First-principles data

Crystal, System, Method, Remark, Result
the reaction CH2CHCH* → CHCHCH* + H* on Ir(100), -, RPBE//rev-vdW-DF2, -, forward activation barrier from the adsorbed reactant 0.10 eV
the reaction N2O* → N2* + O* on Mo(110) precovered with 2.3 (Cp) per nm², 1.75 nm² cell, rev-vdW-DF2, this method missed its lab check on clean surfaces' barriers; an adsorbed state may be short-lived; it may split as it lands, forward activation barrier from the adsorbed reactant 0.03 eV
bond scission in SiF3N(CH3)2* to give N(CH3)2* and SiF3* on NiSi(010) with a mixed Ni–Si termination (axis convention b < a < c), -, RPBE//rev-vdW-DF2, "the reactant is unbound in this method, so this means little", forward activation barrier from the adsorbed reactant 0.34 eV
the reaction SiH2I2* → SiHI2* + H* on Si-terminated Mo3Si(110) precovered with 3.0 CO per nm², 1.35 nm² cell, RPBE//rev-vdW-DF2, it may split as it lands, forward activation barrier from the adsorbed reactant 0.12 eV
the reaction Cu(CF2C(O)CHC(CF3)O)(hfac)* → Cu(CF2C(O)CHC(CF3)O)* + hfac* on Al/Cu-terminated η2-CuAl(001) (axes b < c < a), hfac: hexafluoroacetylacetonate, r²SCAN+rVV10//rev-vdW-DF2, "the same calculation in rev-vdW-DF2 missed its lab check; only an estimate, as no saddle converged; further bonds break past the saddle", forward activation barrier from the adsorbed reactant 0.60 eV
elementary step CCHCCCHCHCC* + * → CCCHCHCC* + CHC* on Rh(100), -, optB88-vdW//rev-vdW-DF2, "the same calculation in rev-vdW-DF2 missed its lab check; the barrier may be too low, as DFT didn't follow the whole path", forward activation barrier from the adsorbed reactant 1.09 eV
reaction Hf(N(CH3)2)4(NH3)* → Hf(N(CH3)2)3(NH3)* + N(CH3)2* on Hf/N-terminated HfN(100), -, RPBE//rev-vdW-DF2, -, forward activation barrier from the adsorbed reactant 0.75 eV
reaction Ta(N(CH3)2)4(NH3)* → Ta(HN(CH3)2)(N(CH3)2)3(NH2)* on N-terminated ε-TaN(10-11), -, rev-vdW-DF2, this method missed its lab check; a reactant or product has no intact minimum; further bonds break past the saddle, forward activation barrier from the adsorbed reactant 0.80 eV
the reaction Ru(acac)2(CO)2* → Ru(acac)(CO)2* + acac* on Ru(10-15) precovered with 8.9 H per nm², "1.69 nm² cell, acac: acetylacetonate", r²SCAN+rVV10//rev-vdW-DF2, "the same calculation in rev-vdW-DF2 missed its lab check on clean surfaces' barriers; the barrier may be too high, as the path starts above the reactants' lowest state; DFT didn't follow the whole path", forward activation barrier from the adsorbed reactant 0.53 eV
reaction Ru(dmbd)(CO)* → Ru(dmbd)* + CO* on Al/Ru-terminated RuAl(110), "dmbd: 2,3-dimethylbutadiene", r²SCAN+rVV10//rev-vdW-DF2, the same calculation in rev-vdW-DF2 missed its lab check; the slab's lower magnetic state isn't used, forward activation barrier from the adsorbed reactant 0.42 eV
fragmentation of adsorbed SiHCl3 into adsorbed SiCl3 and one hydrogen adatom on the Si-terminated (112) face of tetragonal MoSi2 with silicon predeposited at an areal density of 16.9 atoms/nm², 1.24 nm² cell, rev-vdW-DF2, this method missed its lab check on clean surfaces' barriers; the surface itself rearranges; the layer rearranges into a lower form than its reference; the layer has a lower arrangement that the search missed; counts from the reactant's rearranged layer, forward activation barrier from the adsorbed reactant 0.36 eV
AlHCl2* dissociating to AlHCl* + Cl* on Al/Cu-terminated θ-CuAl2(101), -, rev-vdW-DF2, this method missed its lab check, forward activation barrier from the adsorbed reactant 0.14 eV; transition-state energy relative to the gas-phase reactant -1.29 eV
reaction Ti(CH3)Cl3* → Ti(CH2)Cl3* + H* on Al-terminated γ-TiAl(110) precovered with 8.8 H per nm², 1.37 nm² cell, RPBE//rev-vdW-DF2, -, "forward activation barrier from the adsorbed reactant 1.32 eV; transition-state energy relative to the gas-phase reactant -0.04 eV; coverage-induced shift of the transition-state energy from its clean-surface value, both relative to the gas phase -0.37 eV"
the reaction CoCp(CO)2* → CoCp(CO)* + CO* on Si-terminated CoSi2(111) precovered with 6.1 Co per nm², 1.49 nm² cell, RPBE//rev-vdW-DF2, an adsorbed state may be short-lived; it may split as it lands, forward activation barrier from the adsorbed reactant 0.08 eV
CHCHCCHCHCC* → CHCHCCHCH* + C2* on Al-terminated NiAl(100), -, optB88-vdW//rev-vdW-DF2, the same calculation in rev-vdW-DF2 missed its lab check, forward activation barrier from the adsorbed reactant 1.04 eV
elementary step Pt(C2H4)F5* + * → PtF5* + C2H4* on Pt(111), -, rev-vdW-DF2, this method missed its lab check, forward activation barrier from the adsorbed reactant 1.42 eV